formula & case & theory & remark & result \\
\hline
c-silicon & $\mathrm{Ge_{Si}}$-$\mathrm{C_{i}}$ pair, q = 0, point group Cs & RPBE at r2SCAN's lattice & - & d$_{min}$(C–Si) at the defect (64-atom host supercell, 1 k-point) 1.750 Å \\
beta-silicon nitride & $\mathrm{C_{N}}$-$\mathrm{v_{N}}$ pair, charge state +2, C1 symmetry, close to Cs & PBEsol at r2SCAN's lattice & the structure may be metastable in r2SCAN & defect bond length d_C-Si (shortest) 1.692 Å \\